Task: estimate the detailed balance with unit sticking on r2SCAN+rVV10//rev-vdW-DF2 result for Pt(acac)2 adsorbed on Si-terminated PtSi(011) (axes b < a < c) (acac: acetylacetonate) (remark: the same calculation in rev-vdW-DF2 missed its lab check on binding energies).
Answer: log10 of the desorption rate constant in s⁻¹ (200 °C) -9.6, log10 of the desorption rate constant in s⁻¹ (300 °C) -4.8 and log10 of the desorption rate constant in s⁻¹ (400 °C) -1.5

Task: estimate the detailed balance with unit sticking on r2SCAN+rVV10//rev-vdW-DF2 result for the cyclo[C(CHCH3)CHCHCHCH] surface species on ruthenium (10-11) (remark: the same calculation in rev-vdW-DF2 missed its lab check on binding energies).
Answer: log10 of the desorption rate constant in s⁻¹ (200 °C) -28.8, log10 of the desorption rate constant in s⁻¹ (300 °C) -20.4 and log10 of the desorption rate constant in s⁻¹ (400 °C) -14.6

Q: What does detailed balance with unit sticking on optB88-vdW//rev-vdW-DF2 give for Mo((CH3)3CN)2(N(CH3)2)2 adsorbed on Mo(321) (remark: the same calculation in rev-vdW-DF2 missed its lab check on binding energies; some starts fell apart, so it may be short-lived)?
A: The log10 of the desorption rate constant in s⁻¹ (200 °C) is -27.0, the log10 of the desorption rate constant in s⁻¹ (300 °C) is -18.3 and the log10 of the desorption rate constant in s⁻¹ (400 °C) is -12.2.

Q: What does detailed balance with unit sticking on RPBE//rev-vdW-DF2 give for the Mo2N(001) slab (β phase, Mo/N termination) with CH3I adsorbed (remark: the same calculation in rev-vdW-DF2 missed its lab check on binding energies)?
A: The log10 of the desorption rate constant in s⁻¹ (200 °C) is 11.5, the log10 of the desorption rate constant in s⁻¹ (300 °C) is 12.0 and the log10 of the desorption rate constant in s⁻¹ (400 °C) is 12.3.